DFT results

Crystal & Space group & Case & Functional & Magnetic moment per atom [Bohr magnetons per atom] \\
\hline
Fe4Co5 & I4/mmm & on the lattice of Fe4Pd5 & r²SCAN & 2.41 \\